DFT results

formula & symmetry & case & theory & result \\
\hline
ZnBeSe$_{2}$ (zinc beryllium selenide) & No. 122 & - & r2SCAN+rVV10 & net magnetic moment 0.00 μB per atom \\
spinel Cd$_{2}$O$_{4}$Si & - & - & DD-r2SCANH with spin-orbit coupling & calculated band gap 4.12 eV \\
Al4AsP3 & P63mc & - & r2SCAN & formation energy -0.71 eV per atom \\
S$_{3}$SeSnSr$_{3}$ & No. 160 & (11$\bar{2}$0)-oriented surface & r2SCAN & surface energy 0.49 J/m² \\